## initially bare Ir(100), after adsorbing 10.2 O per nm², 1.18 nm² cell
r²SCAN+rVV10 results
remark: a rebuilt layer, which a real surface needn't reach
initial mean Bader charge of surface Ir later bonded to 2 added O: -0.06 e
q_Ir from Bader analysis, averaged over surface Ir with 2 bonded added O, after modification: 0.63 e
average initial length of the Ir–Ir back bonds left unbroken by the modification, for surface Ir atoms that bond to 2 added O: 2.676 angstrom
post-modification average Ir–Ir back-bond distance (unbroken bonds) at surface Ir sites with 2 added O: 2.755 angstrom

## α-cristobalite SiO2(101) with 4.9 single silanols per nm², band of the O-H stretch of OH bonded to Hf and Zr (one mode per cell) at the reacting site after the step Zr-O-H* + HfCl4 → Zr-O-HfCl3* + HCl (earlier: ZrCl4 binds at O-H and loses Cl as HCl, then H2O replaces the grafted group's Cl with OH, releasing HCl (three times)), 1.6 nm² cell
PBEsol results
remark: not checked against measurements; the product may have lower forms
infrared intensity per cell for polarization perpendicular to the surface: 0.3 km/mol

## the aqueous equilibrium [La(SO4)(H2O)8]⁺ ⇌ [La(SO4)(OH)(H2O)6] + H2O + H⁺, ligand, in any protonation state: sulfate
PBE0-D3(BJ)/SMD//B3LYP-D4 with no outer waters and a literature proton hydration energy results
remark: the same calculation in ωB97M-V/SMD missed its lab check; the method's mean absolute error on like measurements is 4.1 log units
−log₁₀ K_a (T = 25 °C): 13.0

## C (space group Fd-3m), Si on C's site next to a vacancy of C, net spin 1 μB at charge +1 and 2 μB at charge 0
DD-r²SCAN results
remark: such values missed their lab check
vertical photoluminescence energy for electron capture at charge +1: 5.36 eV
vertical excitation energy from the defect level to the CBM, initial charge state 0: 5.51 eV
vertical emission energy for radiative hole capture at charge state 0: 0.07 eV
vertical hole photoionization energy of the defect in charge state +1: 0.22 eV

## rock salt Al0.75Sc0.25N with C on 2.08% of the anion sites and O on 2.08% of the anion sites, fully relaxed Al36Sc12CN46O supercell, one special quasi-random structure
r²SCAN+rVV10 results
remark: this method missed its lab check
energy relative to the wurtzite phase: 167.2 meV per formula unit

## SiH2Cl2 adsorbed on Ru/Si-terminated CsCl-type RuSi(110) precovered with 12.3 O per nm², supercell area of 0.97 nm²
optB88-vdW//rev-vdW-DF2 results
remark: the same calculation in rev-vdW-DF2 missed its lab check on clean surfaces; the surface itself rearranges; it may split as it lands; the layer has a lower arrangement that the search missed; the search may have missed a lower arrangement of the layer; may include a further rebuilding of the surface
chemisorption or physisorption energy (negative if bound): -0.55 eV

## bare Mo(110), band of the skeletal bend at C bonded to two C, Mo and N (mixed with the skeletal bend at CH bonded to two C and two Mo; the 2nd highest in wavenumber of 3 such; one mode per cell) at the reacting site after the step aniline → NHPh* + H* (aniline dissociates at a bond to H), 1.1 nm² cell
rev-vdW-DF2 results
remark: such values missed their lab check in r2SCAN+rVV10; the product may have lower forms
harmonic wavenumber: 567 cm-1

## amorphous indium gallium zinc oxide with an atomic ratio of In:Ga:Zn = 1:4:1, O atom (neighbours Ga at 1.83 Å (which has 5 O), Zn at 1.83 Å (4 O), Ga at 1.92 Å (3 O); 2.42 Å from the defect) at an O vacancy holding one H (charge -1; as H on metal; the missing O was bonded to 2 Ga and 1 Zn; nearest metals Ga at 1.5 Å, Ga at 1.5 Å, Zn at 2.1 Å, Zn at 3.5 Å and Zn at 3.6 Å)
LAK on r²SCAN geometries results
remark: such values missed their lab check; a learned potential made the glass; metals trap two of the electrons, and in HSE06 such forms are almost never as stable as charge +1
oxygen-17 quadrupolar coupling C_Q: 3.30 MHz
asymmetry parameter η of the electric field gradient tensor: 0.34

## (0001) surface of β-Si3N4 covered by 6.0 NH2 and 6.0 NH per nm², reaction N-SiH2Cl* + NH3 + NH3 → N-SiH2(NH2)* + NH3·HCl (co-reactant's ligand exchange; following N-H* + SiH2Cl2 → N-SiH2Cl* + HCl; the grafted Si is bonded to one NH of the surface), 1.50 nm² supercell
ωB97M-V//r²SCAN+rVV10 with a CCSD(T) cluster correction results
remark: r2SCAN+rVV10 missed its lab check on barriers
forward activation energy, maximum minimum-to-transition-state rise: 0.43 eV
transition-state energy relative to the separated reactants: -0.18 eV
reverse activation barrier, largest minimum-to-saddle rise: 0.23 eV

## the reaction Al(CH3)2Cl* → Al(CH3)Cl* + CH3* on Al-terminated Al3Ta(110) precovered with 15.1 F per nm², 1.4 nm² cell
optB88-vdW//rev-vdW-DF2 results
remark: the same calculation in rev-vdW-DF2 missed its lab check on clean surfaces' barriers; the layer has a lower arrangement that the search missed; the saddle has no imaginary mode on a rigid slab; the surface itself rearranges; counts from the reactant's rearranged layer; the search may have missed a lower arrangement of the layer; may include a further rebuilding of the surface; it binds differently on the clean surface; the clean surface's value is doubtful
ΔΔE_TS (covered − clean, each vs. gas phase): 1.02 eV

## BN (space group F-43m), Ce on B's site, with the pure elements as reservoirs
HSE06 results
remark: not converged with the cell's size; a hybrid suits this metal reservoir poorly; not checked against measurements
defect formation energy at mid-gap: 11.61 eV
most stable charge state with the Fermi level at midgap: 1 e
formation energy in the +1 charge state with the Fermi level at the valence band maximum: 8.71 eV
formation energy in the 0 charge state with the Fermi level at the valence band maximum: 12.34 eV

## AlN, Si_Al–Zr_Al, ground-state configuration in each charge state
DD-r²SCAN results
remark: not checked against measurements
defect relaxation volume in charge state +1 at E_F = E_VBM: 6.2 Å3
trace of the relaxation volume tensor for q = +1, E_F at the CBM: 13.2 Å3
slope of defect formation energy vs. (001) biaxial tensile strain, charge state +1, Fermi level at VBM: -115 meV/%
rate of change of the formation energy with uniaxial-stress tensile strain along [100], q = +1, Fermi energy at the valence band edge, lowest value over orientations: -74 meV/%
strain coefficient of the formation energy (tension positive) for uniaxial loading along [100] with free lateral relaxation, most positive over orientations, charge +1, Fermi level at E_V: -12 meV/%

## In-site-doped InAs (F-43m) with 5.6×10²⁰ Zr atoms per cm³ (3.12% of that sublattice), periodic array of neutral dopants, at the undoped r2SCAN+rVV10 lattice, site symmetry 222, no spin-orbit coupling
r2SCAN results
remark: not checked against measurements; another form is close in energy, and other methods may prefer it; dopant states pin the Fermi level, so the carrier count is an estimate
band centre of the minority-spin Zr d states in the conduction band above the VBM: 1.94 eV
onset of the minority-spin Zr d-derived conduction-band states above the VBM: 1.64 eV
top of the minority-spin Zr d level in the conduction band above the valence band edge: 2.31 eV
occupancy of the minority-spin Zr d level in the conduction band: 0.0 %
share on Zr of the minority-spin Zr d level in the conduction band: 38 %

## slab model of the antipolar orthorhombic Pbca ZrO2 (201) surface (free-standing, 12 cation layers), indexed with a = 10.1 Å, b = 5.3 Å, c = 5.1 Å, no adsorbates
one-shot HSE06 on r²SCAN+rVV10 orbitals and geometries results
remark: not checked against measurements; the k-mesh can miss a band edge
electron affinity from the bulk CBM, averaged over both surfaces: 1.49 eV

## Rh (space group Fm-3m), Al_Rh + N_i defect complex, 108-site supercell, pair separation 2.08 Å, 4 common host neighbors, N coordinated by 5 Rh
PBEsol on rescaled r²SCAN geometries results
remark: not checked against measurements
binding energy (positive for attraction): -0.106 eV

## amorphous ternary oxide containing indium and zinc in a mole ratio of 1 to 1, O atom (bonded to 3 In and 1 Zn; 3.59 Å from the defect) at interstitial H (charge +1; as a hydroxyl; nearest metals Zn at 2.5 Å, Zn at 2.6 Å, Zn at 2.6 Å, In at 2.6 Å and In at 2.8 Å)
r2SCAN results
remark: not checked against measurements; a learned potential made the glass; without the cell's charged background, about 0.2 eV higher per unit of positive charge; with the core hole its sign may differ
O 1s binding energy shift without final-state effects, relative to the O average in the defect-free film: 0.45 eV
initial-state oxygen 1s core-electron binding energy minus that of the same atom without the defect: 0.02 eV

## a-InGaZnO4 with 6.9 surface OH sites per nm², band of the Si-H stretch of SiH3 bonded to O (the 2nd highest in wavenumber of 3 such; one mode per cell) at the reacting site before the step O-SiH3* + H2O → O-SiH2(OH)* + H2 (earlier: SiH3(NiPr2) binds at O-H and loses NiPr2 as HNiPr2), 1.2 nm² surface cell
r²SCAN+rVV10 results
remark: such values missed their lab check in r2SCAN+rVV10; one small patch, and a learned potential made the glass
harmonic wavenumber: 2166 cm-1
0→1 transition wavenumber (Morse oscillator estimate): 2089 cm-1
ω_harm (D in place of H): 1555 cm-1

## gas-phase reaction TiF(OMe)3 → TiF(OMe)2 + OMe
a collision-limit estimate on r²SCAN-D4//PBE0-D3(BJ) results
remark: not checked against measurements
log10(k∞,max/s⁻¹) at 200 °C: -24.8
log10(k∞,max/s⁻¹) at 300 °C: -17.1
log10(k∞,max/s⁻¹) at 400 °C: -11.6

## polar o-HfO2 with 6.25% of the cations replaced by Sn, (111) film with ε_xx = ε_yy = +2% in the film plane, one Hf30Sn2O64 SQS supercell, homogeneous reversal, former spacer layers carrying the polarization afterwards and former polar layers acting as spacers
r²SCAN+rVV10 results
transition-state volume per cation: 35.20 Å3
calculated band gap (at the transition state): 5.01 eV

## amorphous In-Ga oxide (In:Ga = 2:1), In atom (bonded to 4 O; to 5 O without the defect; 2.52 Å from the defect) at an O vacancy (charge +2; the missing O was bonded to 3 In and 1 Ga; nearest metals In at 2.3 Å, Ga at 2.4 Å, In at 2.5 Å, In at 3.2 Å and Ga at 3.5 Å)
r2SCAN results
remark: such values missed their lab check, which had only other elements; a learned potential made the glass
indium-115 quadrupolar coupling C_Q: -186 MHz
asymmetry parameter η of the electric field gradient tensor: 0.78

## amorphous ternary oxide containing indium and zinc in a mole ratio of 1 to 2, O atom (bonded to 1 In and 2 Zn; 3.87 Å from the defect) at interstitial H (charge +1; as a hydroxyl; nearest metals Zn at 2.4 Å, Zn at 2.5 Å, In at 2.7 Å, In at 2.7 Å and Zn at 3.0 Å)
r2SCAN results
remark: such values missed their lab check; a learned potential made the glass
oxygen-17 quadrupolar coupling C_Q: 4.09 MHz
asymmetry parameter η of the electric field gradient tensor: 0.41

## amorphous Ga-Zn oxide (Ga:Zn = 5:1), Ga atom (bonded to 6 O; 3.35 Å from the defect) at interstitial H (charge -1; as H on metal; nearest metals Ga at 1.5 Å, Zn at 2.2 Å, Ga at 2.7 Å, Ga at 3.0 Å and Ga at 3.3 Å)
r2SCAN results
remark: such values missed their lab check; a learned potential made the glass; usually not the lowest form at this charge; includes a lasting rearrangement of the glass
gallium-71 quadrupolar coupling C_Q: 23.6 MHz
asymmetry parameter η of the electric field gradient tensor: 0.44

## reaction Pt(CH3)2(CO)2* → Pt(CH3)2(CO)* + CO* on Si-terminated PtSi(011) (axes b < a < c) precovered with 17.7 Pt per nm², supercell area of 1.58 nm²
harmonic transition-state theory on rev-vdW-DF2 results
remark: this method missed its lab check on clean surfaces' barriers; an adsorbed state may be short-lived; it may split as it lands; may be too fast, as any rise to the separated fragments isn't counted
log10 k_fwd (s⁻¹) at 200 °C: 11.7
log10 k_fwd (s⁻¹) at 300 °C: 11.9
log10 k_fwd (s⁻¹) at 400 °C: 12.0

## fluorinated monoclinic HfO2(-111), with 18.3 F per nm², C atom (bonded to 3 H and C; C-C 1.54 Å; one of 2 alike) of intact adsorbed AlEt3, coverage 0.76 per nm²
PBEsol ΔSCF on r²SCAN+rVV10 geometries results
remark: its lab check passed, but had no case like this; the surface is metastable, as it has a lower form; partly dissociated, with a bond stretched by over 18%; a bond of the surface opens
BE(C 1s) relative to E_vac of the surface prior to adsorption (single-line experimental calibration): 290.30 eV